| Formula | Space group | System | Theory | Remark | Result |
|---|---|---|---|---|---|
| ruthenium | P63/mmc | interstitial F (F(i)) diffusion, along the [001] axis of maximum diffusivity | r²SCAN+rVV10 + harmonic transition-state theory on rescaled r²SCAN geometries and vibrations | not checked against measurements; most of the impurity would be trapped at vacancies, so a measured diffusivity would be lower; reaching this path from the most stable site may cost more | log10 of the diffusivity in m²/s (100 °C) -14.1; log10 of the diffusivity in m²/s (400 °C) -10.8; log10 of the diffusivity in m²/s (800 °C) -9.2; activation energy of diffusion (Arrhenius slope at 400 °C) 0.55 eV; log10 of the diffusion prefactor D0 in m²/s (400 °C) -6.7 |
| clean Si-Co-Si trilayer-terminated CoSi2(111) | - | N atom (in C6H18N3Sn; bonded to 2 C and Sn, and to Si of the surface; one of 2 alike) of reacted Sn(NMe2)4 (split into C6H18N3Sn (on Co and Si) and C2H6N (on Si)), areal coverage of 0.91 per square nanometer | PBEsol ΔSCF on r²SCAN+rVV10 geometries | not checked against measurements; other products may be lower | core-level N 1s binding-energy shift (relative to N bonded to 2 C and Sn in gaseous Sn(NMe2)4, after adding the adsorbate-free surface's work function) 0.68 eV |
| zinc-blende gallium phosphide | F-43m | Va(Ga)-H(i) associate, charge state 0, C_3v symmetry | r2SCAN | - | bond length H-P (at the defect, 64-site cell, one k-point) 1.417 Å; net spin moment 2 μB |
| 4H-SiC (space group P6₃mc) in which Te replaces 2.08% of the Si atoms (1.0×10²¹ cm⁻³) | - | periodic neutral impurity centers of 3m symmetry, hexagonal site with a first shell of 4 C, pristine r2SCAN lattice vectors, non-SOC calculation | LAK on r²SCAN geometries | not checked against measurements; another form is close in energy, and other methods may prefer it | calculated mean energy of the impurity band in the gap (above the valence band edge) 2.02 eV; calculated bottom of the impurity band in the gap (above the valence band edge) 1.76 eV; calculated top of the impurity band in the gap (above the valence band edge) 2.09 eV; filling of the impurity band in the gap 100 %; share on Te of the impurity band in the gap 33 %; share on Te's neighbors of the impurity band in the gap 33 % |
| gaseous SiMePh | - | name: methyl(phenyl)silicon | ωB97M-V//ωB97X-D3(BJ) | not checked against measurements | adiabatic electron affinity 0.77 eV |
| A-lanthanum oxide | - | Va(O)-H(i) associate, charge -2, spin 3/2, on the O site with 4 La at a mean 2.39 Å, about C3v symmetry, nucleus: La with 1 H at 2.33 Å and 6 O at 2.37 to 2.90 Å, 3.78 Å from the atom with the most spin, mean of 3 alike | HSE06 | the ground state is unsure | net spin on the atom (in its Voronoi cell) 0.316 electrons; net s spin on the atom (in its PAW sphere) 0.006 electrons; net p spin on the atom (in its PAW sphere) 0.017 electrons; net d spin on the atom (in its PAW sphere) 0.123 electrons; net f spin on the atom (in its PAW sphere) 0.023 electrons |
| monoclinic hafnium oxide | P21/c | O-vacancy-assisted migration of O-site F, path: the lowest for long-range travel within one plane, charge +1 | r2SCAN | a rival form or path lies close; not checked against measurements | migration volume (positive if pressure raises the barrier) -0.6 Å³; slope of the migration barrier with tensile biaxial strain in the (001) plane 13 meV/%; slope of the migration barrier with tensile strain under uniaxial stress along [100] -16 meV/% |
| substitutional Rh on the W site in amorphous WN | - | averaged over sites | PBEsol on r²SCAN geometries | not checked against measurements; a learned potential made the glass; some hops end in hardly any well; sites were chosen for an easy hop of the host's atom | barrier to hop into a neighbouring W vacancy 0.80 eV |
| reaction of HCl with Y(OH)F(H2O)–OY(OH)2(H2O) (model compound for Y2O3) that cleaves the Y–O linkage in aqueous solution | - | 3 additional explicit water molecules, 1 M preassociated etchant, incoming ligand binds to the metal first | ωB97M-V/SMD//B3LYP-D4 | this method missed its lab check; the metal has fewer neighbors than in many solids, so may react far more easily than its film; the metal may hold too few waters; ωB97M-V's barriers on metals are below measured ones; forms with a further bridge, which can be much lower, were left out | gas-phase electronic part of the Gibbs energy barrier at 25 °C 29.8 kJ/mol; continuum solvation part of the Gibbs energy barrier at 25 °C 11.5 kJ/mol; zero-point part of the Gibbs energy barrier at 25 °C 4.0 kJ/mol; thermal enthalpy part of the Gibbs energy barrier at 25 °C -6.1 kJ/mol; entropic (-TΔS) part of the Gibbs energy barrier at 25 °C 11.4 kJ/mol |
| free-standing ZrO2 slab (parent phase: polar orthorhombic Pca21, orientation: (010), cation layers: 8) | - | polarization along c, H2O adsorbed on both sides, 2 per side per 27 Å² surface cell | HSE06 on r²SCAN+rVV10 geometries | not checked against measurements | energy relative to the bulk monoclinic (P21/c) phase and free H2O at 0 K 51.0 meV per cation; energy of the crystal that it was cut from relative to the bulk monoclinic (P21/c) phase 62.7 meV per cation |
| an antiparallel bilayer of SnSe2 in AbC AcB stacking | - | under a vertical pressure of 1 GPa, sites lettered from the bottom, anions in capitals | optB86b-vdW | not checked against measurements; sensitive to the choice of valence shells | interlayer spacing between the facing atomic planes 2.739 Å |
| the reaction CH3F* → CH3* + F* on Mo(111) | - | - | r²SCAN+rVV10//rev-vdW-DF2 | the same calculation in rev-vdW-DF2 missed its lab check | activation barrier from the adsorbed reactant 0.70 eV; energy of the transition state relative to the gas-phase reactant 0.17 eV |
| Si32C16O48H32 model of organosilicate glass (SiCOH) in which one bridge in four is CH2 | - | one CO molecule, bottleneck of a single cell, ring of 8 Si + 2 C + 6 O, center 1.32 Å from nearest unperturbed host atom, min. contact O–H 2.35 Å | r²SCAN+rVV10 | not checked against measurements; the glass is a bond-switching model; the top is approximate, as no saddle converged | barrier to permeation (highest point of the easiest path through the glass, relative to the free gas) 0.48 eV; barrier to diffusion (highest point of the easiest path through the glass, relative to the lowest site) 0.77 eV; zero-point correction to the barrier to permeation 0.04 eV |
| Sc3Ni4Ge4 | Immm | r2SCAN-optimized geometry with lattice parameters a < b < c | r²SCAN + spin-orbit coupling + Boltzmann transport with a constant mean free path | not checked against measurements | transverse orbital magnetoresistance Δρ/ρ (averaged over three axes, with field times mean free path at 100 T nm) 2.7 %; transverse orbital magnetoresistance Δρ/ρ (averaged over three axes, with field times mean free path at 1000 T nm) 65 %; longitudinal orbital magnetoresistance Δρ/ρ (averaged over three axes, with field times mean free path at 100 T nm) 1.2 %; longitudinal orbital magnetoresistance Δρ/ρ (averaged over three axes, with field times mean free path at 1000 T nm) 23 % |
| gas-phase reaction MoO2Br2 + cyclo[NHSiH2NHSiH2] → MoO2(cyclo[NSiH2NHSiH2])Br + HBr | - | second reactant: a molecular model of a silazane ring of two Si; surface modeled: silicon nitride | transition-state theory with Eckart tunneling on PW6B95-D3(BJ)//ωB97X-D3(BJ) | not checked against measurements; a structure keeps a stray imaginary mode | log10 of the rate constant in cm³ molecule⁻¹ s⁻¹ (100 °C, high-pressure limit) -22.3; log10 of the rate constant in cm³ molecule⁻¹ s⁻¹ (200 °C, high-pressure limit) -20.8; log10 of the rate constant in cm³ molecule⁻¹ s⁻¹ (300 °C, high-pressure limit) -19.8; log10 of the rate constant in cm³ molecule⁻¹ s⁻¹ (400 °C, high-pressure limit) -19.0 |
| gas-phase reaction TeCl(hmds) → TeCl + hmds | - | hmds: bis(trimethylsilyl)amido | a collision-limit estimate on ωB97M-V//PBE0-D3(BJ) | not checked against measurements; spin-orbit coupling is treated only roughly | log10 of an upper bound on the high-pressure rate constant in s⁻¹ (200 °C) -8.3; log10 of an upper bound on the high-pressure rate constant in s⁻¹ (300 °C) -3.4; log10 of an upper bound on the high-pressure rate constant in s⁻¹ (400 °C) 0.0 |
| Ti(HI)(NH)I3 adsorbate on the N/Ti-terminated TiN(100) facet | - | - | rev-vdW-DF2 | - | Ti-N bond length within the adsorbate 1.83 Å; N-H bond length within the adsorbate 1.02 Å |
| wurtzite AlN with Mg on 16.7% of the cation sites and V on 8.33% of the cation sites | - | stress-free, one quasi-random Al36Mg8V4N48 cell | HSE06 | the same calculation in r2SCAN+rVV10 missed its lab check | optical permittivity perpendicular to c 4.62; optical permittivity along c 4.82 |
| W substituting for Sc at the Σ5 (210)[001] symmetric tilt grain boundary in L12 Al3Sc | - | one solute atom per 1.12 nm² | r2SCAN | not checked against measurements | segregation energy from a substitutional site in bulk Al3Sc (negative if bound) (most stable site) -0.43 eV |
| formation of Si(OH)(NH2)3 and H2 from SiH(NH2)3 and H2O in aqueous solution | - | un-ionized molecules at 1 M in pure water, without explicit solvation | DLPNO-CCSD(T)/CBS//B3LYP-D4 plus ωB97M-V/SMD solvation | checked against only a few measurements | Gibbs energy of reaction at 25 °C -87.6 kJ/mol |
| clean (10-10) face of AlN | - | neutral Ga atom on Al's site, A = 1.23 nm² per surface cell | rev-vdW-DF2//r²SCAN+rVV10 | r2SCAN+rVV10 missed its lab check | segregation energy from the sixth atomic layer to the top atomic layer (negative if favourable) -0.37 eV; segregation energy from the sixth atomic layer to the second atomic layer (negative if favourable) 0.08 eV; segregation energy from the sixth atomic layer to the third atomic layer (negative if favourable) -0.04 eV; segregation energy from the sixth atomic layer to the fourth atomic layer (negative if favourable) -0.01 eV |
| Hf0.5Zr0.5O2 (polar orthorhombic Pca2₁) doped with Ga on 6.25% of the cation sublattice and charge-balanced by vacancies on 1.56% of O sites | - | (001) epitaxial film, -3% biaxial strain, alloy modeled by one Hf15Zr15Ga2O63 SQS | r²SCAN+rVV10 | - | mean Bader charge of Ga 2.03 e; mean Bader charge of Hf 2.72 e; mean Bader charge of Zr 2.68 e; mean Bader charge of O -1.35 e |
| amorphous Ta2O5 with 4.7 OH per nm² | - | reaction MoF6 → MoF5* + F* (with one of the surface's O pulled off it and onto the Mo in the product's settled form), 1.27 nm² cell, gas at 10 Pa | transition-state theory on HSE06-D3(BJ)//r²SCAN+rVV10 | r2SCAN+rVV10 missed its lab check on sticking probabilities; includes a surface proton's move; one patch of a glass that a learned potential made; the product can fall back, so it assumes a further step that takes 1 s; the slab has a lower form; with estimated vibrations | log10 of the net rate per site in s⁻¹, ignoring competing reactions (150 °C) 4.2; log10 of the net rate per site in s⁻¹, ignoring competing reactions (250 °C) 4.1; log10 of the net rate per site in s⁻¹, ignoring competing reactions (350 °C) 2.5; log10 of the net rate per site in s⁻¹, ignoring competing reactions (450 °C) 0.2 |
| the reaction CNC(CH2)NC* → CH2CNC* + CN* on Ni(111) | - | - | rev-vdW-DF2 | - | C-N distance in the transition state (breaking bond) 1.92 Å; magnitude of the transition state's imaginary frequency (rigid slab) 356 cm-1; net Bader charge on the adsorbate in the transition state -1.11 e; zero-point correction to the forward barrier -0.12 eV |